DFT results

With r2SCAN+rVV10, we obtain for the etch step (*Si)(*SiH)2SiH + HF(g) → (*Si)(*SiH)2SiF + H2(g) (HF replacing H) on H-covered Si(110) with one adatom bound to each topmost Si (1.25 nm² cell) a ΔZPE‡ (relative to the adsorbed state) of -0.07 eV, a vibrational zero-point correction to the saddle-point energy relative to the infinitely separated reactants of -0.03 eV, a ZPE correction to the reactant adsorption energy of 0.03 eV and a vibrational zero-point energy of the separated products relative to that of the separated reactants of -0.12 eV.